## Hf1 O4 Zr1 in Pc, Y–vacancy complex (Y_Zr–V_O), O site, 1 Hf + 2 Zr neighbours at a mean 2.11 Å, net moment 0 μB at charge -1 and 1 μB at charge -2, metastable form at charge -1
HSE06 hybrid DFT results
remark: one charge is never the lowest (negative U); the pair isn't bound at some charges
transition level ε(2-/-) measured from the VBM: 5.32 eV
transition level ε(2-/-) measured down from the CBM: 0.30 eV

## 4H-SiC, defect pair of a vanadium atom occupying a Si lattice site and the C vacancy, in the hh configuration (C on h, Si on h), M = 1 μB (q = +2) and 2 μB (q = +1), metastable structure at q = +2
DD-r²SCAN results
transition level ε(+/2+) measured from the VBM: 0.20 eV
transition level ε(+/2+) measured down from the CBM: 3.30 eV

## alpha-Al2O3 in R-3c, interstitial Fe (Fe_i), net spin moment: 0 μB for charge +2, 1 μB for charge +1, metastable defect configuration for charge +1
r2SCAN meta-GGA results
remark: the spin is unsure; a lower electronic state was found; this method missed its lab check
transition level ε(+/2+) measured from the VBM: 4.24 eV
transition level ε(+/2+) measured down from the CBM: 2.91 eV